Computed values

| compound | space group | system | functional | net magnetic moment [μB per atom] | experimental value |
|---|---|---|---|---|---|
| trigonal HfMn<sub>2</sub>S<sub>6</sub> | P-3m1 | - | r²SCAN+rVV10 | 0.67 | - |
| L12 Fe3Pt | Pm-3m | -2.4% biaxial strain in the (110) plane | LDA | 2.03 | unstrained Fe3Pt (Cu3Au (L1_2) type, ordered, Pm-3m): saturation moment per atom = 2.2 μB (extrapolated to 0 K, magnetization) |